DFT results

Al3CaLaO7 (space group P21)
functional: r2SCAN meta-GGA
linear pressure coefficient of E_g: 21.4 meV/GPa
theoretical derivative of the band gap with respect to ln V: -2.54 eV
theoretical V(∂E_g^dir/∂V): -2.43 eV
bulk modulus of elasticity: 119 GPa

RhPd3Sn4 (space group Pm)
functional: r2SCAN meta-GGA
ρλ product along the least favorable axis: 28.3 ×10⁻¹⁶ Ω m²

Cr4O7 (space group P-1)
functional: r2SCAN+U
electronic DOS at the Fermi energy: 0.25 per eV per atom

C12H14N2O4Zn (space group P-1)
functional: r2SCAN+rVV10
m*_h (15° off [110]): 3.9 mₑ
hole effective mass at 3 degrees from the crystallographic c direction: 7.5 mₑ
m*_h (17° off [1−10]): 14 mₑ

Ag2MnSnTe4 (space group I-42m)
functional: r2SCAN+rVV10
magnetic moment: 0.00 μB/atom

Ag7MgZn4 (space group P-1)
functional: r2SCAN meta-GGA
C44: 21.7 GPa
C55: 37.1 GPa
C66: 30.5 GPa
C14: -1.8 GPa
C15: 13.7 GPa
C16: 5.1 GPa

AsNa3 (space group P63/mmc)
functional: r2SCAN meta-GGA
C11: 51.7 GPa
C12: 18.8 GPa
C13: 5.7 GPa
C33: 59.8 GPa
C44: 11.2 GPa

natisite-type Li2O5SiV
functional: HSE06 hybrid DFT
theoretical E_g: 3.98 eV